First-principles data

Calculations on the aqueous conversion of [ScCl2(H2O)5]⁺ (pentagonal bipyramidal, singlet) to [ScCl2(H2O)4]⁺ (octahedral, singlet) (H₂O(l) used to balance the equation) with ωB97M-V/SMD//B3LYP-D4 with no outer waters (remark: not checked against measurements) yield a standard Gibbs energy change at 25 °C of -16.0 kJ/mol.
Calculations on the aqueous conversion of [Ta(HPO4)(OH)4(H2O)]⁻ (octahedral, singlet, ligand bound by 1 phosphoryl O, protonated at phosphoryl O) to [Ta(HPO4)(OH)4]⁻ (octahedral, singlet, ligand bound by 2 phosphoryl O, protonated at phosphoryl O) (balanced by liquid water; ligand, in any protonation state: phosphate) with r2SCAN-D4/SMD//B3LYP-D4 with no outer waters (remark: not checked against measurements) yield a standard Gibbs energy change at 25 °C of 5.0 kJ/mol.
Calculations on the aqueous conversion of [Hf(C6H5O2)(OH)(H2O)5]²⁺ (dodecahedral, singlet, ligand bound by 1 phenolic O and 1 phenolic OH, protonated at coordinated phenolic O) to [Hf(C6H4O2)(H2O)6]²⁺ (dodecahedral, singlet, ligand bound by 2 phenolic O) (balanced by liquid water; ligand, in any protonation state: catecholate) with ωB97M-V/SMD//B3LYP-D4 with no outer waters (remark: not checked against measurements) yield a standard Gibbs energy change at 25 °C of -9.6 kJ/mol.
With LC-ωPBE-D3(BJ)/SMD//B3LYP-D4 with no outer waters, we obtain for the aqueous conversion of [In(HO2)3(H2O)3] (octahedral, singlet, ligand bound by 3 O, protonated at O ×3) to [In(HO2)3(H2O)4] (pentagonal bipyramidal, singlet, ligand bound by 3 O, protonated at O ×3) (balanced by liquid water; ligand, in any protonation state: peroxide) (remark: not checked against measurements) a standard Gibbs energy change at 25 °C of 30.5 kJ/mol.
Calculations on the aqueous conversion of [Cu(C5H5N)(H2O)2]⁺ (distorted T-shaped, singlet, ligand bound by 1 ring N) to [Cu(C5H5N)(H2O)]⁺ (linear, singlet, ligand bound by 1 ring N) (balanced by liquid water; ligand, in any protonation state: pyridine) with ωB97M-V/SMD//B3LYP-D4 with no outer waters (remark: not checked against measurements) yield a standard Gibbs energy change at 25 °C of -3.2 kJ/mol.
Calculations on the aqueous conversion of [In(SO3)(H2O)5]⁺ (pentagonal bipyramidal, singlet, ligand bound by 2 O) to [In(SO3)(H2O)4]⁺ (octahedral, singlet, ligand bound by 2 O) (balanced by liquid water; ligand, in any protonation state: sulfite) with PBE0-D3(BJ)/SMD//B3LYP-D4 with no outer waters (remark: not checked against measurements) yield a standard Gibbs energy change at 25 °C of -3.1 kJ/mol.
With ωB97M-V/SMD//B3LYP-D4 with no outer waters, we obtain for the aqueous conversion of [Zn(NH2OH)(OH)(H2O)4]⁺ (octahedral, singlet, ligand bound by 1 amine N, protonated at O on N) to [Zn(NH2OH)(OH)(H2O)3]⁺ (trigonal bipyramidal, singlet, ligand bound by 1 amine N, protonated at O on N) (balanced by liquid water; ligand, in any protonation state: hydroxylamine) (remark: not checked against measurements) a standard Gibbs energy change at 25 °C of 6.5 kJ/mol.
Calculations on the aqueous conversion of [TiOCl3(OH)]²⁻ (square pyramidal, singlet) to [TiOCl3(OH)(H2O)]²⁻ (octahedral, singlet) (H₂O(l) used to balance the equation) with ωB97M-V/SMD//B3LYP-D4 with 12 explicit outer waters and a learned potential's vibrations (remark: not checked against measurements; unsure by about 10 kJ/mol) yield a standard Gibbs energy change at 25 °C of 4.0 kJ/mol.
Calculations on the aqueous conversion of [Co(CO3)(H2O)4] (distorted octahedral, quartet, ligand bound by 2 O) to [Co(CO3)(H2O)5] (octahedral, quartet, ligand bound by 1 O) (balanced by liquid water; ligand, in any protonation state: carbonate) with PBE0-D3(BJ)/SMD//B3LYP-D4 with no outer waters (remark: not checked against measurements) yield a standard Gibbs energy change at 25 °C of 11.6 kJ/mol.
With ωB97M-V/SMD//B3LYP-D4 with no outer waters, we obtain for the aqueous conversion of [Pb(HPO4)(H2O)3] (distorted pyramidal, with the ion at the apex, singlet, ligand bound by 1 phosphoryl O, protonated at phosphoryl O) to [Pb(HPO4)(H2O)4] (square pyramidal, singlet, ligand bound by 1 phosphoryl O, protonated at phosphoryl O) (balanced by liquid water; ligand, in any protonation state: phosphate) (remark: not checked against measurements) a standard Gibbs energy change at 25 °C of 11.7 kJ/mol.
Calculations on the aqueous conversion of [Ru(C10H12N2O8)(H2O)]⁻ (octahedral, doublet, ligand bound by 2 amine N and 3 carboxyl O) to [Ru(C10H12N2O8)(H2O)2]⁻ (octahedral, doublet, ligand bound by 2 amine N and 2 carboxyl O) (balanced by liquid water; ligand, in any protonation state: ethylenediaminetetraacetate) with ωB97M-V/SMD//B3LYP-D4 with no outer waters (remark: not checked against measurements) yield a standard Gibbs energy change at 25 °C of 32.7 kJ/mol.
Calculations on the aqueous conversion of [Sn(C3H4N2)(H2O)3]²⁺ (seesaw, singlet, ligand bound by 1 ring N, protonated at ring N) to [Sn(C3H4N2)(H2O)4]²⁺ (square pyramidal, singlet, ligand bound by 1 ring N, protonated at ring N) (balanced by liquid water; ligand, in any protonation state: pyrazole) with ωB97M-V/SMD//B3LYP-D4 with 12 explicit outer waters and a learned potential's vibrations (remark: not checked against measurements; unsure by about 10 kJ/mol) yield a standard Gibbs energy change at 25 °C of 9.0 kJ/mol.
With LC-ωPBE-D3(BJ)/SMD//B3LYP-D4 with no outer waters, we obtain for the aqueous conversion of [NbOCl(OH)4]²⁻ (distorted octahedral, singlet) to [NbO2Cl(OH)2]²⁻ (trigonal bipyramidal, singlet) (H₂O(l) used to balance the equation) (remark: not checked against measurements) a standard Gibbs energy change at 25 °C of 9.6 kJ/mol.
Calculations on the aqueous conversion of [In(C2H7O7P2)(H2O)4]²⁺ (octahedral, singlet, ligand bound by 2 phosphoryl O, protonated at alcohol O and phosphoryl O ×3) to [In(C2H7O7P2)(H2O)6]²⁺ (pentagonal bipyramidal, singlet, ligand bound by 1 phosphoryl O, protonated at alcohol O and phosphoryl O ×3) (balanced by liquid water; ligand, in any protonation state: 1-hydroxyethane-1,1-diphosphonate) with LC-ωPBE-D3(BJ)/SMD//B3LYP-D4 with no outer waters (remark: not checked against measurements) yield a standard Gibbs energy change at 25 °C of 43.8 kJ/mol.
With LC-ωPBE-D3(BJ)/SMD//B3LYP-D4 with no outer waters, we obtain for the aqueous conversion of [La(C5H7O2)(H2O)7]²⁺ (tricapped trigonal prismatic, singlet, ligand bound by 2 carbonyl O) to [La(C5H7O2)(H2O)6]²⁺ (square antiprismatic, singlet, ligand bound by 2 carbonyl O) (balanced by liquid water; ligand, in any protonation state: acetylacetonate) (remark: not checked against measurements) a standard Gibbs energy change at 25 °C of -5.6 kJ/mol.
Calculations on the conversion of singlet distorted octahedral [Hf(NH3)(OH)4(H2O)] to singlet trigonal bipyramidal [Hf(NH3)(OH)4] in aqueous solution (H₂O(l) used to balance the equation) with LC-ωPBE-D3(BJ)/SMD//B3LYP-D4 with no outer waters (remark: not checked against measurements) yield a standard Gibbs energy change at 25 °C of 8.0 kJ/mol.